According to HSE06, C_Si–C_Si in β-Si3N4 (total magnetization (μB): 0 for q = 0, 1 for q = -1, metastable minimum for q = -1) (remark: one charge is never the lowest (negative U); the pair isn't bound at some charges; such energies were too low in their lab check) has a vertical emission energy if radiative (electron capture at charge 0) of 1.20 eV, a vertical photoionization energy (electron release from charge -1) of 3.06 eV, a vertical emission energy if radiative (hole capture at charge -1) of 2.71 eV and a vertical photoionization energy (hole release from charge 0) of 4.57 eV.
According to PBEsol ΔSCF on r2SCAN+rVV10 geometries, a C atom (in C2H2; bonded to H and C, and to Si of the surface; one of 2 alike) of reacted C2H2 (inserted into a surface Si-Si bond) on Si(100)-(2×1), with one OH and one H on each dimer, and every OH on the same side of the row (coverage 0.85 per nm²) (remark: not checked against measurements; the surface is metastable, as it has a lower form; other products may be lower; less sure, as electrons probably drifted into a level that the hole pulls down) has a core-level C 1s binding-energy shift (relative to C bonded to H and C in gaseous C2H2) of -3.23 eV.
According to HSE06 on r2SCAN geometries, an In atom (bonded to 5 O; to 6 O without the defect; 2.38 Å from the defect) at an O vacancy (charge 0; the missing O was bonded to 3 In and 2 Zn; nearest metals Zn at 1.6 Å, In at 1.9 Å, In at 2.4 Å, Zn at 2.4 Å and In at 2.7 Å) in amorphous In-Zn oxide (In:Zn = 1:2) (remark: such values missed their lab check, which had only other elements; a learned potential made the glass; includes a lasting rearrangement of the glass; the sign means little, as η is near 1) has a quadrupole coupling C_Q of ¹¹⁵In of 234 MHz.
At the r2SCAN+rVV10 level, a surface Ta atom (bonded to H and 10 Ta, and to P of the adsorbate; 0.1 Å above the adsorbate-free surface's top heavy atom; Ta-Ta 2.86 to 3.31 Å, Ta-adsorbate P 2.61 Å) beside reacted PH3 (split into P (on Ta) and 3 × H (on Ta)) on bare Ta(110) (coverage 0.81 per nm²) (remark: other products may be lower) shows a bond length Ta-H of 2.06 Å.
At the DD-PBE0 on HSE06 geometries level, Bi_La in A-La2O3 (charge +1, spin 1/2, about C3v symmetry, nucleus: La with 7 O at 2.38 to 2.75 Å, 5.32 Å from the atom with the most spin, mean of 3 alike) (remark: this charge is never the stable one; the isotropic part lacks core polarization) shows an isotropic ¹³⁹La hyperfine coupling a of 8.50 MHz and an axial ¹³⁹La hyperfine coupling b (A∥ = a + 2b) of 3.44 MHz.
According to PBEsol, Pd_6 on clean RuO2(110) (best structure from the search, no reaction with the substrate) (remark: the same calculation in r2SCAN+rVV10 missed its lab check; the slab's magnetism may be an artefact) has a binding energy per atom against isolated adatoms (positive if bound) of 0.90 eV, an energy to detach one atom as an isolated adatom of 0.67 eV, an energy per atom relative to the bulk metal of 1.04 eV, a binding energy per atom against free atoms (positive if bound) of 3.41 eV, an energy to split into adsorbed clusters of 4 and 2 atoms of 1.42 eV and an energy to split into adsorbed clusters of 3 and 3 atoms of 1.90 eV.
According to LAK on r2SCAN geometries, a Ga atom (neighbours O at 1.80, 1.80, 1.81 and 1.97 Å; nearest metal In at 3.00 Å; 2.84 Å from the defect) at an O vacancy (charge +2; the missing O was bonded to 1 In and 2 Ga; nearest metals Ga at 2.0 Å, In at 2.6 Å, Zn at 2.8 Å, Ga at 2.8 Å and Ga at 3.2 Å) in reduced-density amorphous InGaZnO4 (ρ = 5.24 g cm⁻³) (remark: such values missed their lab check; a learned potential made the glass; includes a lasting rearrangement of the glass) has a quadrupole coupling C_Q of ⁷¹Ga of 31.0 MHz and a field-gradient asymmetry η of 0.18.
At the harmonic transition-state theory on rev-vdW-DF2 level, the splitting of H2* into 2 H* on Al-terminated Al3Ta(110) with C precoverage of 10.0 per nm² (slab area 1.4 × 10⁻¹⁴ cm² per cell) (remark: this method missed its lab check on clean surfaces' barriers; the surface itself rearranges; the layer rearranges into a lower form than its reference; counts from the reactant's rearranged layer; may include a further rebuilding of the surface; the products may have a lower form, or attract; a lower path may have been missed) shows a log10 of the backward rate constant in s⁻¹ (300 °C, per site at unit coverages) of 3.6.